N2Ti2VW in P4mm / DFT-HSE06 / volume: 11.9 Å³ per atom
ordered ZnIn1.5Al0.5O4 in R-3m / r²SCAN+rVV10 / volume: 11.8 Å³ per atom
CdPdTi6 in Pm-3 / PET-MAD-S 1.6 (machine-learned potential) / volume: 16.8 Å³ per atom
TaIr2Ga in P4/mmm / DFT-PBEsol / volume: 14.6 Å³ per atom